CuMg3AlTe5 (C222, No. 21) | r²SCAN+rVV10 | magnetization M 0.00 μB per atom
W2Cd (Cmme) | r²SCAN | magnetization M 0.00 μB per atom